Simulation summary

DFT-HSE06 gives CdHg2SnTe4 (space group I-4, #82) an electron effective mass of 0.24 m0.
DFT-PBEsol gives ordered Mg0.25Cd0.75Se0.25Te0.75 (space group Pm, #6) an electron effective mass of 0.08 m0.
DFT-r2SCAN gives Ga2GeTe (space group I-42d, #122) an electron effective mass of 0.04 m0.
mBJ predicts that Ca6Se3Te2 (space group C2/m, #12) (remark: doubtful) has an electron effective mass of 0.69 m0.